Simulation summary

Calculations on Nb substituting for Mo in trigonal TaMoS₂Se₂ in P3m1, No. 156 (1 out of 4) with LDA yield a near-Fermi-level density of states (DOS, window half-width ≈ 0.4 eV) of 0.478 states/eV per atom.

With PBE, we obtain for the (010) surface of gamma-Y2Si2O7 in P21/c (16.2 Å film) an ionisation energy of 6.4 eV.

Calculations on monoclinic Sc₃In₂GaN₆ in C2/m, No. 12 with r²SCAN yield an effective mass of electrons of 0.13 m_e.

Calculations on monoclinic Sn₃S₂ in P2₁/m, No. 11 with rev-vdW-DF2 yield a ΔH_f of -0.3 eV per atom.

Calculations on orthorhombic Cs₂Pd₂PtSe₄ in Fmmm, No. 69 with r²SCAN yield an average bond length from Pt to its 4 closest atoms of 2.469 Å.

With r²SCAN, we obtain for the neutral Ag vacancy in monoclinic Nb₃Ag in P2/m, No. 10 (32-atom simulation cell) a near-Fermi-level density of states (DOS, window half-width ≈ 0.4 eV) of 0.848 states/eV per atom.

With BLYP, we obtain for Sn2Pb2SeS3 in P4/mmm an incompressibility of 45 GPa.

Calculations on the (010) monoclinic HfNiGeSi surface in P2₁/m, No. 11 (film 5.5 angstroms in thickness) with PBE yield a work function Φ of 4.4 eV.

Calculations on P substituting for S (next to 3 W) in trigonal WVS₂Se₂ in P3m1, No. 156 (1 out of 8) with PET-OMat-S (machine-learned potential) (remark: doubtful: it includes the strain energy of another functional's geometry) yield an energy of substitution of 1.4 eV.

With PBE, we obtain for LuCoGa5 in P4/mmm a near-Fermi-level density of states (DOS, window half-width ≈ 0.4 eV) of 0.336 states/eV per atom.

With LDA, we obtain for Fe substituting for Ga (site 2 of 2) in trigonal InGa₂N₃ in P3m1, No. 156 (1 out of 8) a total magnetization of the cell of 5.001 μ_B and a maximum atom-resolved spin moment of 3.626 μ_B.

With PET-OMAD-S (machine-learned potential), we obtain for the (112̄0) rhombohedral Hg₅Se₂Te₃ surface in R3m, No. 160 (film 6.8 angstroms in thickness) a surface energy of 0.2 J m-2.

Calculations on the neutral O vacancy in alpha-LiAlO₂ in R3̄m, No. 166 (28-atom simulation cell) with HSE06@PBE yield a calculated max. energy gap near E_F of 5.498 eV and a calculated highest occupied to lowest unoccupied eigenvalue gap of 5.498 eV.

With r²SCAN, we obtain for the (11-20) surface of KMgNiO6I in P312 (10.4 Å film) a CBM depth below vacuum of 5.5 eV.

Calculations on the (100) tetragonal MgTaNbO₆ surface in P4̄2₁m, No. 113 (film 4.7 angstroms in thickness) with PBEsol yield an average nearest-neighbour interatomic distance of 1.873 Å, a film thickness measured between the outermost atomic centers of 4.421 Å and a minimum nearest-neighbour distance of 1.791 Å.

Calculations on rhombohedral BiSbSeTe₂ in R3m, No. 160 with PBEsol+D3(BJ) yield a G_VRH of 32.68 GPa, a Young's modulus E in the Hill approximation of 82.03 GPa, a single-crystal elastic constant C11 of 99.09 GPa, a single-crystal elastic constant C12 of 24.64 GPa, a single-crystal elastic constant C13 of 43.76 GPa and a single-crystal elastic constant C33 of 80.05 GPa.

Calculations on Bi substituting for Mo in WMoSe3Te in P3m1 (1 in 4) with PBE+D3(BJ) yield an a-axis lattice constant of 3.448 Å, a c of 12.75 Å, an average nearest-neighbor distance at the 6-coordinate dopant site of 2.766 Å and a volume change per atom of 5.018 %.

With PBE+D3(BJ), we obtain for the (010) surface plane of lautite (CuAsS) (film 3.8 angstroms in thickness) an ionisation energy of 5.0 eV.

Calculations on rhombohedral CoIrNi₂Si₈ in R3̄m, No. 166 with PBE yield a near-Fermi-level density of states (DOS, window half-width ≈ 0.4 eV) of 0.209 states/eV per atom.

Calculations on the (101̄0) delta-AuSn surface in P6₃/mmc, No. 194 (film 7.6 angstroms in thickness) with PBE yield an average nearest-neighbour interatomic distance of 2.832 Å, a film thickness measured between the outermost atomic centers of 5.875 Å and a minimum nearest-neighbour distance of 2.825 Å.

Calculations on WMoS3Te in Pmn21 with MACE-MPA-0+D3(BJ) (machine-learned potential) yield an incompressibility of 53 GPa.

Calculations on the (110) cubic GaAs surface (film 22.0 angstroms in thickness) with Tersoff (force field) yield a surface energy of 0.9 J m-2. In the lab, the (110) surface of GaAs (F-43m) shows a surface energy of 0.86 J/m² (zinc-blende, (110) face).

With PBE, we obtain for the (110) tetragonal HfTiN₂ surface in P4/mmm, No. 123 (film 4.4 angstroms in thickness) a near-Fermi-level density of states (DOS, window half-width ≈ 0.2 eV) of 0.512 states/eV per atom.

With PBE, we obtain for neutral antisite Se on the Te sublattice in monoclinic Zn₂SeTe in Cm, No. 8 (biaxially strained by -1.5% in the (112̄0) plane, cell of 32 atoms) a calculated max. energy gap near E_F of 0.620 eV and a calculated highest occupied to lowest unoccupied eigenvalue gap of 0.620 eV. When undoped ZnSe0.5Te0.5 (alloy, F-43m) is measured, the band gap is 2.12 eV.

Calculations on rhombohedral Sn₃Ge₅ in R3, No. 146 with optB86b-vdW (remark: doubtful: it includes the strain energy of another functional's geometry) yield a ΔH_f of 0.1 eV per atom.

With r²SCAN, we obtain for the (100) tetragonal GdCuAs₂ surface in P4/nmm, No. 129 (film 7.9 angstroms in thickness) (remark: doubtful: it includes the strain energy of another functional's geometry) a surface energy of 1.1 J m-2.

With r²SCAN, we obtain for the (110) tetragonal NbW₄ surface in I4/mmm, No. 139 (film 6.7 angstroms in thickness) a near-Fermi-level density of states (DOS, window half-width ≈ 0.2 eV) of 0.917 states/eV per atom.

Calculations on a (110) film of InP (ca. 8 Å thick, outermost phosphorus exchanged for nitrogen) with HSE06@PBE yield an ionisation energy of 5.4 eV.

With PBE+D3(BJ), we obtain for the neutral Se vacancy in hexagonal MoVS₂Se₂ in P6̄m2, No. 187 (24-atom simulation cell) a near-Fermi-level density of states (DOS, window half-width ≈ 0.4 eV) of 0.398 states/eV per atom, a spin polarisation near the Fermi level of -26.83 %, a total magnetization of the cell of 2.869 μ_B and a maximum atom-resolved spin moment of 0.658 μ_B.

Calculations on the (100) tetragonal SnSi₂Ge₃ surface in I4̄m2, No. 119 (H-passivated thin film, t = 4.0 Å) with PBE yield an excess energy per unit surface area vs. the bulk and free H₂ molecules of 0.151 J m-2.

With LDA, we obtain for GaAl7 in R-3m an a-axis lattice constant of 2.811 Å, a c of 55.81 Å, a calculated density of 3.373 g/cc, an average nearest-neighbour interatomic distance of 2.811 Å and a minimum nearest-neighbour distance of 2.811 Å.

Calculations on a sheet of Ga₆TeSe₂S₃ with HSE06@PBE yield a calculated energy gap of 2.7 eV.